[RPBE on r2SCAN geometries] cubic TaC (Fm3̄m, cubic), solute La atoms, chemical potentials bounded by the elemental phases or spontaneous vacancy formation, competing compounds not considered (remark: the same calculation in r2SCAN missed its lab check): activation energy for Ta-vacancy-mediated diffusion at equilibrium under Ta-rich conditions, referenced to the most stable site = 7.25 eV, Q (V_Ta mechanism, equilibrium, C-rich, from the most stable site) = 6.83 eV
[HSE06 hybrid DFT] an As vacancy with added O near the interface of Al2O3 on Ga-terminated GaAs(001), 1.7 Å into the GaAs from interface 1, the upper cation-terminated (001) face of GaAs against Al2O3 (remark: one site in one model; the defect moves or rebonds away from this site; includes a wider rearrangement of the stack; a lower state of another sort isn't counted; not checked against measurements): energy change upon passivation, with atoms supplied by or released as O₂ molecules and the Fermi energy at the center of the GaAs bandgap (negative when exothermic) = -3.07 eV, passivation reaction energy (negative if exothermic) from H2O, releasing H2 (Fermi level at mid-gap of GaAs) = -0.46 eV
[rev-vdW-DF2 on r2SCAN+rVV10 geometries] one Au atom on free-standing single-layer 1H-MoS₂ with 2 S vacancies at nearest separation across the two faces, at +6% (tensile) biaxial strain (remark: not checked against measurements; leaving the opening costs more): through-sheet diffusion barrier from where the atom lands = 0.25 eV
[DD-PBE0 on HSE06 geometries] monoclinic HfO₂ (P2₁/c, monoclinic), (Si_Hf–Zr_Hf) defect complex, charge +1, spin 1/2, about C1 symmetry, nucleus: Hf with 7 O at 2.02 to 2.39 Å, 2.07 Å from the atom with the most spin (remark: the isotropic part lacks core polarization): Hf-177 isotropic HFCC = -22.0 MHz, axial part (A∥ − A_iso)/2 of the ¹⁷⁷Hf hyperfine tensor = -0.94 MHz
[r2SCAN meta-GGA] cubic RuSi (Pm3̄m, cubic), pure shear stress on the (110) plane in the [11̄0] direction (remark: not checked against measurements; in r2SCAN an instability sets in before the peak): critical engineering shear strain at the stress peak = 15.9 %
[transition-state theory on HSE06-D3(BJ)//r2SCAN+rVV10 with a ωB97M-V cluster correction] NH₂/NH-terminated β-Si₃N₄(0001) (6.0 and 6.0 nm⁻², respectively), reaction N-SiI3* + NH3 → N-SiI2(NH2)* + HI (co-reactant's ligand exchange; following N-H* + SiI4 → N-SiI3* + HI; the grafted Si is bonded to one NH of the surface), cell area 1.50 nm² (remark: r2SCAN+rVV10 missed its lab check on barriers): log10 of the reaction rate per free site (s⁻¹) from the gas phase at 1 Torr and 100 °C = -1.8, log10 of the reaction rate per free site (s⁻¹) from the gas phase at 1 Torr and 200 °C = -1.1, log10 of the reaction rate per free site (s⁻¹) from the gas phase at 1 Torr and 300 °C = -0.7, log10 of the reaction rate per free site (s⁻¹) from the gas phase at 1 Torr and 400 °C = -0.4, base-10 logarithm of the forward reaction rate constant (s⁻¹) from the adsorbed complex at 100 °C = 5.9, base-10 logarithm of the forward reaction rate constant (s⁻¹) from the adsorbed complex at 200 °C = 7.4
[rev-vdW-DF2//r2SCAN+rVV10] chlorine-terminated Ge(001)-2×1 surface, neutral N atom on Ge's site, 1.28 nm² supercell (remark: r2SCAN+rVV10 missed its lab check; includes a rearrangement of the surface): ΔE_seg (L9 → L2), <0 favourable = -0.52 eV, E_seg, 9th → 3rd layer, between dimer rows (negative if favorable) = 0.29 eV, ΔE(9→4) between dimer rows, negative when favorable = 0.25 eV
[r2SCAN+rVV10 + harmonic transition-state theory on rescaled rev-vdW-DF2 geometries and vibrations] outward diffusion of N at the Si/Ti-terminated Ti5Si3(0001) surface, 2.1 N atoms/nm², from its most stable site up to 2.15 Å deep to that on the surface (remark: not checked against measurements; the slab may have a lower magnetic state): log₁₀ rate constant (s⁻¹) at 200 °C = -11.7, log₁₀ rate constant (s⁻¹) at 300 °C = -7.4, log₁₀ rate constant (s⁻¹) at 400 °C = -4.3
[PBEsol at r2SCAN's lattice] HfSiO4 (I41/amd), B on Si's site next to a vacancy of O, charge 0, Cs symmetry, local vibrational mode: the highest of 2 (remark: its lab check passed, but had no case like this): harmonic frequency = 1205 1/cm
[RPBE] diffusive transport of carbon along the Σ5[001](210) symmetric tilt GB in tungsten (bcc) (remark: the same calculation in r2SCAN missed its lab check; may depend on the cell's width): sum of migration energy along [001] and any defect formation energy = 1.06 eV, minimum activation energy over directions, referenced to bulk diffusion = -0.42 eV, activation energy in the easiest direction minus the bulk value, plus the segregation energy = -3.03 eV
[transition-state theory on rev-vdW-DF2 with r2SCAN+rVV10's prefactor] Pb/TiN(100) (single adatom, bare surface) (remark: the same calculation in r2SCAN+rVV10 missed its lab check on barriers; the program warned about an electronic state): Γ_hop per path in the easiest direction at 25 °C = 1000 s⁻¹, Γ_hop per path in the easiest direction at 100 °C = 68000 s⁻¹, Γ_hop per path in the easiest direction at 250 °C = 7.8e+06 s⁻¹, Γ_hop per path in the easiest direction at 400 °C = 1.1e+08 s⁻¹
[r2SCAN meta-GGA] a Si dangling bond (backed by three O) with added NH2 near the interface of SiO2 on Si0.75Ge0.25(001) strained to Si, 3.6 Å into the amorphous SiO2 from interface 2 (remark: one site in one model; shallow levels aren't counted; a lower structure may be missing): stable charge state across the Si₀.₇₅Ge₀.₂₅ band gap = 0.00 e
[HSE06//r2SCAN+rVV10] InP(110) surface carrying 12.2 adsorbed oxygen atoms per nm², with no adsorbates beforehand, reaction O(g) → O(surface), 1.47 nm² supercell (remark: r2SCAN+rVV10 missed its lab check on metals; a rebuilt layer, which a real surface needn't reach): cumulative average reaction energy up to this coverage, starting from zero = -5.66 eV
[PBE0-D3(BJ)/SMD//B3LYP-D4] the aqueous oxidation of the Ge-Si bond of Ge(SiH3)(OH)2-SiH3 (a cluster model of SiGe) by HO2⁻, 2 further explicit waters, etchant at 1 mol/L, multistep oxidation (remark: this method missed its lab check): ΔG of TS1 for Si-O bond formation at 25 °C with respect to the separate reactants = 23.5 kJ mol⁻¹, relative Gibbs free energy of Int1 (bond unbroken, 25 °C, separated reactants = 0) = 4.0 kJ mol⁻¹, Gibbs free energy change ΔG on going from the separated reactants to the second TS (Ge–Si scission) at 25 °C = 25.5 kJ mol⁻¹, ΔG(INT2) vs. separated reactants (bond broken, site left vacant, 25 °C) = -0.5 kJ mol⁻¹, ΔG_TS3 (relative to separated reactants, Ge-O formation, O-O cleavage, T = 25 °C) = 27.3 kJ mol⁻¹
[HSE06 hybrid DFT] complex of one oxygen vacancy and 2 hydrogen atoms near the interface of amorphous Al₂O₃ with the β-Ga₂O₃(2̄01) substrate, distance from interface 2 into the amorphous Al₂O₃: 0.7 Å (remark: one site in one model; not checked against measurements): binding energy (positive if bound) relative to 2 separate atoms of interstitial H 4.3 Å into the β-Ga2O3 (Fermi level at the CBM of β-Ga2O3) = 1.66 eV
[HSE06 ΔSCF on r2SCAN geometries] amorphous ternary oxide containing gallium and zinc in a mole ratio of 1 to 1, Ga atom (neighbours O at 1.82, 1.86 and 1.95 Å; H at 1.59 Å; nearest metal Zn at 2.95 Å; 1.59 Å from the defect) at an O vacancy holding one H (charge -1; as H on metal; the missing O was bonded to 2 Ga and 1 Zn; nearest metals Ga at 1.9 Å, Zn at 2.1 Å, Ga at 2.6 Å, Zn at 3.0 Å and Zn at 3.1 Å) (remark: not checked against measurements; a learned potential made the glass; metals trap two of the electrons; without the cell's charged background, about 0.2 eV higher per unit of positive charge): XPS chemical shift ΔEb of the Ga 2p level relative to its mean in the defect-free film = -0.17 eV